According to r2SCAN meta-GGA, LaF3 (P63/mmc) has a computed bandgap energy of 6.76 eV. In the lab, LaF3 (P-3c1) shows a band gap of 9.7 eV.